| Compound | Space group | Method | Remark | Result |
|---|---|---|---|---|
| triclinic NbFeCa<sub>2</sub>O<sub>6</sub> | P1 | DFT (r2SCAN) | not an altermagnet | spin polarisation of a current along its best direction 0.00 %; largest altermagnetic splitting 0.00 eV; mean altermagnetic splitting 0.000 eV |
| trigonal Sc<sub>3</sub>Y<sub>6</sub>C<sub>2</sub>N<sub>6</sub> | P-31m | r²SCAN+rVV10 | - | energy of formation -1.5 eV per atom |